Calculated properties

| Formula | Space group | System | Theory | Remark | Result |
|---|---|---|---|---|---|
| hydrogenated amorphous silicon carbonitride (SiCN:H) with 39% H (modelled as Si36N22C28H54) | - | reaction Si-C + H2S → Si-SH + H-C of one molecule with one Si-C bond, at one 1.92 Å bond picked for a low transition state, with the attacked Si bonded to 2 N and 2 C, and the leaving C to 1 H and 3 Si at angles of 93°, 102° and 146° to the bond, in the product | r2SCAN+rVV10 | the glass is a bond-switching model | q_Bader(attacked Si) 2.83 e; Bader charge of the leaving carbon -1.49 e; Bader effective charge of the S atom originating from the molecule -0.60 e; net atomic charge of the transferred H from Bader analysis 0.03 e |
| anatase TiO2 co-doped with 4 In and 4 Sb on Ti sites per 8 formula units | - | lowest arrangement found, stress-free, space group I-4m2, the ideal anatase cell's axes a ≤ b | r2SCAN+rVV10 | not checked against measurements | unit cell parameter a 3.950 Å; lattice parameter b 3.950 Å; unit-cell edge length c 10.549 Å; unit-cell volume per formula unit (V/Z) 41.15 Å3 |
| clean (0001) face of Al2O3 in the alpha phase | - | N atom (in C6H18N3Zr; bonded to 2 C and Zr) of reacted ZrCp(NMe2)3 (split into C6H18N3Zr (on Al and O) and C5H5 (on Al)), coverage 0.73 per nm² | PBEsol ΔSCF on r2SCAN+rVV10 geometries | not checked against measurements; other products may be lower | N 1s CLS w.r.t. N coordinated to 2 C and 1 Zr in the free CpZr(NMe2)3 molecule 0.02 eV |
| 5L MoSe2 (AbA/BcB/AbA/BcB/AbA) | - | sites lettered from the bottom, anions in capitals | r2SCAN+rVV10 | - | lattice constant set equal to that of the freestanding monolayer 3.302 Å; electrostatic potential jump from the vacuum below to the vacuum above 0.0 mV; 2D polarization P_z (+z upward, normal to the layers) 0.000 pC/m |
| V_O near the GeO2/Ge(001) interface | - | 0.8 Å into the Ge from interface 2, at a site bonded to 2 Ge, Fermi level at the VBM of Ge, against O2 molecules | HISS | one site in one model; not checked against measurements | formation energy of the 0 charge state 3.31 eV |
| S substituting for Si at the coincidence interface of C54 TiSi2(001) with Ta-terminated WC-type TaN(0001) | - | one solute atom per 1.38 nm², matched at 7:19 surface cells, rotated by 4.2°, TaN strained by -1.2% and -1.8%, with a the shortest axis and c the longest | RPBE | the same calculation in r2SCAN missed its lab check; an idealized interface, with no sites tried inside the TaN; the conductor would break within itself first | ΔW_sep per solute atom (Rice-Wang), solute on the TiSi2 fracture surface, negative for embrittlement -0.55 eV |
| Ta in place of Li at the 180° domain wall on (11-20) in R3c LiTaO3 | - | the Y wall, charge +4, defect at (0.25, 0.25, 0.25) of the non-polar parent's rhombohedral cell, one defect per 81 Å² of wall | r2SCAN+rVV10 | - | shortest bond length of Ta at its most favourable position at the domain wall 1.91 Å; Bader charge of Ta at its most stable site at the domain wall 3.00 e; shortest Ta bond length in the preferred domain 1.91 Å; Bader charge of Ta in its preferred domain 3.00 e |
| Si(100)-(2×1):H with one H per dimer atom | - | etch step F2(g) → F (on a further Si) + F (on the site's own Si), with the surface's Si-Si (the named bond) parted (the first reaction of F2 near the Si-Si back bond of (*O)(*Si)(*SiH)SiH; O inserted in one of its back bonds), 1.18 nm² cell | HSE06-D3(BJ)//r2SCAN+rVV10 | not checked against measurements | energy of the product state with respect to the non-interacting reactants -5.94 eV |
| a-InGaZnO4 | - | O atom (bonded to 2 In and 1 Ga; 3.61 Å from the defect) at an O vacancy (charge 0; the missing O was bonded to 3 In; nearest metals In at 1.7 Å, In at 1.8 Å, In at 2.1 Å, Zn at 3.1 Å and In at 3.2 Å) | r2SCAN meta-GGA | not checked against measurements; a learned potential made the glass; with the core hole its sign may differ | initial-state O 1s binding energy relative to the average for oxygen in the defect-free film 0.42 eV; O 1s BE shift (initial state only, same atom, defective minus pristine) 0.23 eV |
| amorphous In-Ga-Zn oxide (In:Ga:Zn = 5:1:6) | - | O atom (bonded to 3 In and 1 Zn; 3.18 Å from the defect) at an O vacancy (charge +2; the missing O was bonded to 1 In, 1 Ga and 2 Zn; nearest metals In at 2.2 Å, Zn at 2.6 Å, Zn at 2.8 Å, Ga at 2.9 Å and Zn at 3.0 Å) | r2SCAN meta-GGA | not checked against measurements; a learned potential made the glass; the structure isn't a minimum in HSE06; without the cell's charged background, about 0.2 eV higher per unit of positive charge; with the core hole its sign may differ | initial-state O 1s binding energy relative to the average for oxygen in the defect-free film 0.35 eV; O 1s BE shift (initial state only, same atom, defective minus pristine) 0.22 eV |
| gas-phase dissociative electron attachment e⁻ + nPrCHO → CH2CH2CHO⁻ + CH3 | - | parent molecule: butanal | CCSD(T)//ωB97X-D3(BJ) | not checked against measurements | thermochemical threshold at 0 K 3.10 eV |
| Cu(111) under 3% of biaxial tension | - | - | DFT (PBEsol) | - | E_vac − E_F 4.82 eV |
| amorphous Ga-Zn oxide (Ga:Zn = 1:5) | - | Zn atom (bonded to 4 O; 3.71 Å from the defect) at an O vacancy (charge 0; the missing O was bonded to 4 Zn; nearest metals Zn at 1.6 Å, Zn at 1.7 Å, Zn at 1.7 Å, Zn at 1.9 Å and Zn at 3.7 Å) | HSE06 on r2SCAN geometries | such values missed their lab check; a learned potential made the glass | nuclear quadrupole coupling constant C_Q of ⁶⁷Zn 30.6 MHz |
| Ru vacancy (V_Ru) in amorphous Ru46W28N26 | - | mean over sites | r2SCAN meta-GGA | not checked against measurements; a learned potential made the glass; only 2 sites gave a value; sites were chosen for an easy hop of the host's atom | jump barrier of a neighbouring Ru atom into the vacant site 0.89 eV |
| orthorhombic antipolar HfO2 (space group No. 61, Pbca) containing silicon on 6.25% of its cation sites | - | clamped to the polar phase's (111) plane at +3% biaxial strain, in its own lowest orientation, one quasi-random Hf30Si2O64 cell | HSE06 on r2SCAN+rVV10 geometries | not checked against measurements | calculated bandgap (counting any defect levels) 5.51 eV |
| aqueous [TaO(NH3)(OH)3(H2O)] | - | octahedral, singlet | B3LYP-D4/C-PCM with 12 explicit outer waters | - | mean length of the Ta–ammine bonds 2.326 Å; mean Ta=O distance 1.802 Å; average Ta–O distance to the hydroxo ligands 1.976 Å; average Ta–OH₂ bond length 2.307 Å; H-bond count with outer waters (solute as donor) 5; number of H-bonds accepted from outer-shell waters 5 |
| pristine (100) surface of TiN | - | TiCl4 adsorbed on a full inhibitor layer of acetic acid (bound by AcOH → C2H3O2* + ½ H2; 5.6 per nm²), less one molecule per cell,, 1.78 nm² cell | transition-state theory on optB88-vdW//r2SCAN+rVV10 | not checked against measurements; with estimated vibrations | Arrhenius activation energy of molecular desorption at 250 °C 1.64 eV; log10 of the rate coefficient for molecular desorption in s⁻¹ at 150 °C -1.4; log10 of the rate coefficient for molecular desorption in s⁻¹ at 250 °C 2.4; log10 of the rate coefficient for molecular desorption in s⁻¹ at 350 °C 4.9 |
| LaCl3 bulk | P63/m | etch reaction LaCl3(s) + CH4(g) → LaCl2(CH3)(g) + HCl(g) | rev-vdW-DF2//r2SCAN+rVV10 | only r2SCAN+rVV10 has a lab check's verdict | overall energy of reaction per atom etched 5.85 eV |
| additional In atom dissolved in a-SiC:H (42% H) | - | charge 0, mean over cells | r2SCAN meta-GGA | not checked against measurements; the glass is a bond-switching model; charge or spin leaves the guest in some cells | activation barrier for moving 10 Å from the ground-state site 1.91 eV |
| a-HfO2 with an OH site density of 6.7 sites/nm² | - | reaction O-H* + Hf(NMe2)4 → O-Hf(NMe2)3* + HNMe2 (Hf(NMe2)4 = tetrakis(dimethylamido)hafnium) at a full inhibitor layer of 1,2,4-triazole (bound by triazole + OH* → C2H2N3* + H2O; 4.2 per nm²), less one molecule per cell,, 1.19 nm² cell | r2SCAN+rVV10 | one patch of a glass that a learned potential made | interatomic distance between the reacting hydrogen and nitrogen atoms at the transition state 1.53 Å; interatomic distance between the reacting hafnium and oxygen atoms at the transition state 2.20 Å; smallest of 3 reacting O–H interatomic distances at the saddle point 1.11 Å; maximum reacting O-H separation at the transition state among 3 1.22 Å; interatomic distance between the reacting hafnium and nitrogen atoms at the transition state 2.20 Å |
| YAl3N4 | #8 | Sb on the Al site, an ordered alloy, on the 2a site with 4 N neighbours at a mean 1.96 Å | r2SCAN with HSE06 band edges | a charge may not be stable; the host's gap may be too narrow | ε(2+/+) − E_v 1.88 eV; E_c − ε(2+/+) 1.83 eV; ε(+/0) − E_v 1.91 eV; E_c − ε(+/0) 1.80 eV |
| the gas-phase reaction P(NiPr2)3 → P(NiPr2)2 + NiPr2 | - | - | a collision-limit estimate on r2SCAN-D4//PBE0-D3(BJ) | not checked against measurements | upper limit of log10 k∞ (k∞ in s⁻¹) at 200 °C 0.1; upper limit of log10 k∞ (k∞ in s⁻¹) at 300 °C 3.9; upper limit of log10 k∞ (k∞ in s⁻¹) at 400 °C 6.6 |
| a-InGaZnO (In:Ga:Zn = 1:3:2) | - | O atom (bonded to 1 In, 1 Ga and 1 Zn; 2.95 Å from the defect) at an O vacancy holding one H (charge -1; as H on metal; the missing O was bonded to 2 In and 1 Ga; nearest metals Ga at 1.8 Å, In at 1.8 Å, In at 2.0 Å, Ga at 3.2 Å and Ga at 3.2 Å) | r2SCAN meta-GGA | not checked against measurements; a learned potential made the glass; it may ionize in a larger cell; metals trap two of the electrons, and in HSE06 such forms are almost never as stable as charge +1; without the cell's charged background, about 0.2 eV higher per unit of positive charge; with the core hole its sign may differ | initial-state O 1s binding energy relative to the average for oxygen in the defect-free film -0.24 eV; O 1s BE shift (initial state only, same atom, defective minus pristine) 0.12 eV |
| BaCu4As2 | #166 | r2SCAN structure | DFT (PBEsol) | - | ballistic-limit conductance per cross-sectional area, current crossing the (0001) plane 0.237 ×10¹⁵ S/m²; ballistic-limit conductance per cross-sectional area, current crossing the (10-10) plane 0.321 ×10¹⁵ S/m²; ballistic-limit conductance per cross-sectional area, current crossing the (11-20) plane 0.320 ×10¹⁵ S/m²; ballistic-limit conductance per cross-sectional area, current crossing the (10-11) plane 0.324 ×10¹⁵ S/m² |